Computed values

According to r²SCAN ΔSCF, an O atom (neighbours Ga at 1.88 Å (which has 5 O), Zn at 2.10 Å (5 O), In at 2.14 Å (5 O), In at 2.35 Å (5 O); 2.62 Å from the defect) at an O vacancy (charge 0; the missing O was bonded to 3 In and 1 Zn; nearest metals Zn at 1.6 Å, In at 2.0 Å, In at 2.3 Å, In at 2.5 Å and Zn at 3.0 Å) in a-InGaZnO4 (remark: not checked against measurements; a learned potential made the glass) has an O 1s chemical shift in binding energy, referenced to the average of all O sites in the defect-free film of -0.05 eV.

According to transition-state theory on HSE06-D3(BJ)//r²SCAN+rVV10 with a CCSD(T) cluster correction, the etch step (*O)3SiF + MeOH(g) → (*O)2SiF(OCH3) + *OH (MeOH breaking the Si-O back bond) on amorphous SiO2 with 4.1 OH per nm² (at the Si that starts bonded to F at 1.58, O at 1.60, O at 1.61 and O at 1.63 Å, whose 1.63 Å bond breaks, 1.45 nm² cell) (remark: r2SCAN+rVV10 missed its lab check on barriers; one patch of a glass that a learned potential made; one site of one small amorphous model; the reference surface relaxed to a lower form; the surface is metastable, as it has a lower form) has a log base 10 of the number of barrier crossings per second per open site from the gas at 25 °C and 1 Torr of -14.8, a log base 10 of the number of barrier crossings per second per open site from the gas at 250 °C and 1 Torr of -7.9, a log base 10 of the number of barrier crossings per second per open site from the gas at 600 °C and 1 Torr of -4.1, a log₁₀ of the surface reaction rate constant k (s⁻¹) from the adsorbed state at 25 °C of -12.7, a log₁₀ of the surface reaction rate constant k (s⁻¹) from the adsorbed state at 250 °C of -2.0 and a log₁₀ of the surface reaction rate constant k (s⁻¹) from the adsorbed state at 600 °C of 3.8.